First-principles data

hexagonal ZnMo2N in P6_3/mmc; PBEsol; formation energy -0.22 eV per atom
monoclinic Cd31CmPTe23S8 in Cm; r2SCAN+rVV10; volume 31.9 Å³ per atom
trigonal Tl4P2O7 in P-3, NM calculation; r2SCAN; formation energy -1.79 eV per atom
Ca2Mg12Mn4Rh9Pd8 in P-3m1; r2SCAN; magnetic moment 0.00 μB per atom
rhombohedral Ac3AsS3 in R3c, (12-32) face; r2SCAN; surface energy 0.86 J/m²
orthorhombic TaHf2C3 in Immm; r2SCAN; shear modulus 218 GPa; Young's modulus 518 GPa
orthorhombic AlCuAu2 in Pmm2; PBEsol; volume 15.0 Å³ per atom
famatinite Cu3SbS4, (102) face; r2SCAN; adsorption energy of whole H2O in r2SCAN -0.52 eV
K2TaNbO6 in Amm2, (100) surface; r2SCAN; surface energy 1.14 J/m²
elpasolite CrNaK2F6; a learned potential, on slabs that it relaxed and DFT didn't; mean surface energy of the equilibrium shape, from slabs that a learned potential relaxed and DFT didn't 0.58 J/m²; share of the equilibrium shape on its main form of face, from slabs that a learned potential relaxed and DFT didn't 37 %; flatness of the equilibrium shape, from slabs that a learned potential relaxed and DFT didn't 1; elongation of the equilibrium shape, from slabs that a learned potential relaxed and DFT didn't 1; sphericity of the equilibrium shape, from slabs that a learned potential relaxed and DFT didn't 0.97
monoclinic ScClF2 in C2/m, (100) face; r2SCAN+rVV10; semilocal ionisation energy 8.57 eV; semilocal electron affinity 4.07 eV
monoclinic SiSe2 in C2/c; HSE06+D3; calculated least direct gap 2.18 eV; calculated band gap with spin-orbit coupling 2.19 eV; density 4.03 g/cm³; energy above competing phases 31 meV/atom; vs measured: SiSe2 (phase not stated): band gap = 2.4 eV, density = 3.665 g/cm³